Calculated properties

## net reaction Ru(CH2CHCHCH2)(CO)3 + 4/3 HCHO → Ru + 2 C2H2 + 13/3 CO + 7/3 H2 (solid Ru, all other species gaseous)
RPBE//rev-vdW-DF2 results
remark: this method missed its lab check, putting depositions too far uphill
electronic reaction energy: 6.91 eV
reaction free energy with each gas at 1 bar (200 °C): 1.86 eV
reaction free energy with each gas at 1 bar (300 °C): 0.97 eV
reaction free energy with each gas at 1 bar (400 °C): 0.07 eV

## reaction Mo(N(CH3)2)4(g) → Mo(s) + 4 HCN(g) + 4 H2(g) + 4 CH3(g)
RPBE//rev-vdW-DF2 results
remark: this method missed its lab check, putting depositions too far uphill
electronic reaction energy: 11.36 eV
reaction free energy with each gas at 1 bar (200 °C): 1.90 eV
reaction free energy with each gas at 1 bar (300 °C): 0.27 eV
reaction free energy with each gas at 1 bar (400 °C): -1.35 eV